Calculated properties

Formula	Symmetry	Case	Theory	Remark	Result
Au<sub>5</sub>Al<sub>3</sub>	Cmmm, #65	-	v2-sregTM	-	density of states within about 0.2 eV of the Fermi level 0.225 states/eV per atom
Y<sub>4</sub>Ga<sub>2</sub>O	I4/mmm, #139	-	DFT-LDA	doubtful: the average over energy may be far from the value at the Fermi level itself, and can even change the other way	density of states within about 0.2 eV of the Fermi level 0.540 states/eV per atom
MgTi<sub>2</sub>C	R3m, #160	-	r²SCAN-L	-	density of states within about 0.2 eV of the Fermi level 0.696 states/eV per atom; mean Fermi velocity 2.820 10⁵ m/s
WSTe	P-3m1, #164	on the lattice of HfSTe	optB88-vdW	-	density of states within about 0.2 eV of the Fermi level 0.571 states/eV per atom
HfRuNiZn	Pmmm, #47	-	vdW-DF	-	density of states within about 0.2 eV of the Fermi level 0.197 states/eV per atom; mean Fermi velocity 4.448 10⁵ m/s
Y<sub>2</sub>IrSi	Amm2, #38	+2% uniaxial strain along [001], other dimensions held	AM05	-	density of states within about 0.2 eV of the Fermi level 0.736 states/eV per atom; mean Fermi velocity 2.959 10⁵ m/s
AuCu<sub>3</sub>In<sub>2</sub>	Amm2, #38	-	DFT-LDA	-	density of states within about 0.2 eV of the Fermi level 0.234 states/eV per atom
PdAu4Sn	C2/m	-	WC	-	density of states within about 0.2 eV of the Fermi level 0.352 states/eV per atom
Ti<sub>2</sub>NbMoN<sub>2</sub>	Imm2, #44	on the lattice of Ti2VMoN2	r2SCAN meta-GGA	-	density of states within about 0.2 eV of the Fermi level 0.462 states/eV per atom; Drude plasma energy (mean over directions) 3.117 eV; resistivity times mean free path, ρλ (mean over directions) 17.68 10⁻¹⁶ Ω m²
epsilon-Cu<sub>3</sub>Sn	Pmmn, #59	-3.6% biaxial strain in the (010) plane, other dimensions held	DFT (PBEsol)	-	density of states within about 0.2 eV of the Fermi level 0.246 states/eV per atom; energy relative to the unstrained cell 36.58 meV/atom; mean in-plane stress, positive in tension -13.06 GPa
Cd<sub>4</sub>SnSe<sub>5</sub>	I4/mmm, #139	on the lattice of Cd4SnS5	r²SCAN+SOC	-	density of states within about 0.2 eV of the Fermi level 0.139 states/eV per atom
Mg<sub>5</sub>PdAl	P4/mmm, #123	-	r2SCAN meta-GGA	-	density of states within about 0.2 eV of the Fermi level 0.315 states/eV per atom
Co<sub>2</sub>FeGa	P4/mmm, #123	-	DFT-LDA	-	density of states within about 0.2 eV of the Fermi level 0.546 states/eV per atom; mean Fermi velocity 3.360 10⁵ m/s; spin polarisation near the Fermi level 0.34 %; largest spin moment on one atom 2.598 μB
Si<sub>2</sub>Sn	P4/nmm, #129	-	vdW-DF-cx	-	density of states within about 0.2 eV of the Fermi level 0.313 states/eV per atom
Ta<sub>8</sub>Au	I4/mmm, #139	-	DFT (PBEsol)	-	density of states within about 0.2 eV of the Fermi level 0.786 states/eV per atom; shear modulus (Hill average) 75.45 GPa; Young's modulus (Hill average) 202.4 GPa; elastic constant C11 290.1 GPa; elastic constant C12 181.9 GPa; elastic constant C13 171.0 GPa
ZrNbW<sub>2</sub>N<sub>4</sub>	Pmm2, #25	-	DFT (PBEsol)	-	density of states within about 0.2 eV of the Fermi level 0.281 states/eV per atom; shear modulus (Hill average) 189.9 GPa; Young's modulus (Hill average) 482.1 GPa; Poisson's ratio (Hill average) 0.269; longitudinal speed of sound in a polycrystal 7.059 km/s; transverse speed of sound in a polycrystal 3.966 km/s